Simulation summary

YPd2Al3 (P6/mmm), -1.5% biaxial strain in the (10-10) plane | DFT (PBEsol) | frequency of the lowest Γ-point optical mode (negative values denote imaginary frequencies): 110.9 1/cm